Calculated properties

Sc<sub>3</sub>Rh<sub>4</sub>Zn intermetallic (R-3m), (10-10) surface plane, d<sub>slab</sub> = 5.1 Å
functional: PET-OMat-S (machine-learned potential)
surface energy: 1.70 J/m²

Ti<sub>2</sub>WRu intermetallic (P4/mmm), (110) surface plane, d<sub>slab</sub> = 8.7 Å
functional: MS0
remark: doubtful: it includes the strain energy of another functional's geometry
surface energy: 2.91 J/m²

magnesium zinc oxide Mg<sub>5</sub>ZnO<sub>6</sub> (P-4m2), (110) surface plane, d<sub>slab</sub> = 4.0 Å
functional: rigid-ion Morse (force field)
surface energy: 0.91 J/m²

Mg<sub>3</sub>LaY<sub>2</sub>Ir<sub>3</sub> intermetallic (Amm2), (010) surface plane, d<sub>slab</sub> = 18.8 Å
functional: DFT-LDA
remark: doubtful: it includes the strain energy of another functional's geometry
surface energy: 1.40 J/m²

thallium manganese tin chloride Tl<sub>2</sub>MnSnCl<sub>6</sub> (R-3), (11-20) surface plane, d<sub>slab</sub> = 11.1 Å
functional: HSE06 hybrid DFT
remark: not the ground state
surface energy: 0.07 J/m²

MgCdSSe (010) (Pm), d<sub>slab</sub> = 10.4 Å
functional: DFT (PBEsol)
surface energy: 0.47 J/m²

CdGaSbSe (11-20) (R3m), d<sub>slab</sub> = 19.4 Å
functional: HISS+SOC
remark: doubtful: it includes the strain energy of another functional's geometry
surface energy: 0.46 J/m²

Mo<sub>4</sub>Cr intermetallic (I4/m), (110) surface plane, d<sub>slab</sub> = 14.6 Å
functional: PET-OMat-S (machine-learned potential)
surface energy: 2.96 J/m²

vanadium indium fluoride VInF<sub>3</sub> (C2/m), (110) surface plane, d<sub>slab</sub> = 11.1 Å
functional: DFT (PBEsol)
surface energy: 0.31 J/m²

Ti<sub>4</sub>BiN<sub>2</sub>S (11-20) (P-6m2), d<sub>slab</sub> = 6.4 Å
functional: WC
remark: doubtful: it includes the strain energy of another functional's geometry
surface energy: 1.68 J/m²

RuNi3Cu2 (P3m1), (11-20) surface, 5.1 Å film
functional: r2SCAN meta-GGA
remark: doubtful
surface energy: 2.28 J/m²

tantalum niobium carbide Ta<sub>4</sub>NbC<sub>4</sub> (I4/m), (001) surface plane, d<sub>slab</sub> = 8.9 Å
functional: DFT-LDA
remark: doubtful: it includes the strain energy of another functional's geometry
surface energy: 2.41 J/m²

ruthenium bismuth arsenide RuBiAs (P2<sub>1</sub>/c), (010) surface plane, d<sub>slab</sub> = 9.7 Å
functional: r2SCAN meta-GGA
surface energy: 0.90 J/m²

Fe<sub>2</sub>Co<sub>2</sub>Ni intermetallic (I4mm), (110) surface plane, d<sub>slab</sub> = 3.5 Å
functional: DFT (PBEsol)
surface energy: 2.76 J/m²

Mg5Y (P4/mmm), (101) surface, 16.7 Å film
functional: DFT (PBEsol)
surface energy: 0.95 J/m²

vanadium iron aluminum silicide VFe<sub>4</sub>AlSi<sub>2</sub> (R-3m), (11-20) surface plane, d<sub>slab</sub> = 3.9 Å
functional: r2SCAN meta-GGA
remark: doubtful
surface energy: 2.19 J/m²

Ta<sub>3</sub>In intermetallic (P4/mmm), (110) surface plane, d<sub>slab</sub> = 9.6 Å
functional: r2SCAN meta-GGA
surface energy: 2.06 J/m²

potassium tungsten sulfide K<sub>3</sub>WS<sub>4</sub> (I-43m), (001) surface plane, d<sub>slab</sub> = 19.0 Å
functional: DFT (PBEsol)
surface energy: 0.23 J/m²

rubidium potassium silver telluride RbKAg<sub>2</sub>Te<sub>2</sub> (P-3m1), (11-20) surface plane, d<sub>slab</sub> = 9.5 Å
functional: WC
remark: doubtful: it includes the strain energy of another functional's geometry
surface energy: 0.41 J/m²

Ta<sub>4</sub>Al<sub>2</sub>CN (11-20) (P-3m1), d<sub>slab</sub> = 7.5 Å
functional: SevenNet-0 (machine-learned potential)
surface energy: 2.18 J/m²

scandium hafnium phosphide ScHfP<sub>2</sub> (I4<sub>1</sub>/amd), (110) surface plane, d<sub>slab</sub> = 3.7 Å
functional: PET-OMat-S (machine-learned potential)
surface energy: 1.40 J/m²

barium zinc antimonide BaZn<sub>2</sub>Sb<sub>2</sub> (Pnma), (010) surface plane, d<sub>slab</sub> = 6.7 Å
functional: PET-OMAD-S (machine-learned potential)
surface energy: 0.51 J/m²

magnesium silver gallium sulfide Mg<sub>2</sub>AgGaS<sub>4</sub> (I-42m), (100) surface plane, d<sub>slab</sub> = 14.2 Å
functional: LAK
remark: doubtful: it includes the strain energy of another functional's geometry
surface energy: 1.00 J/m²

Zr2MoGe6 (C222), (001) surface, 6.9 Å film
functional: HSE06 hybrid DFT
remark: doubtful: it includes the strain energy of another functional's geometry
surface energy: 1.63 J/m²